Calculated properties

| Formula | Symmetry | Case | Functional | Result |
|---|---|---|---|---|
| trigonal C1 Si3 | P3m1 | (11-20) slab, 6.7-Å-thick slab | GGA-PBEsol | ionisation energy 4.73 eV |
| In1 Te1 | - | Sn substituting for In (Sn_In) in a sheet, sublattice concentration 1/18 | HSE | calculated maximum gap around the Fermi energy 1.323 eV; calculated E_gap (HOMO-LUMO) 0.333 eV; net μ_spin per cell 1 Bohr magnetons; largest on-site spin moment 0.146 Bohr magnetons |
| half-Heusler ScNiSb | - | neutral missing Sb atom (v_Sb), supercell size: 48 atoms, reference: pure elements | r²SCAN+rVV10 | E_form 5.54 eV |
| orthorhombic Si4 Ti1 W1 | Amm2 | (010) slab, 6.7-Å-thick slab | r²SCAN | calculated band-gap energy 0.00 eV |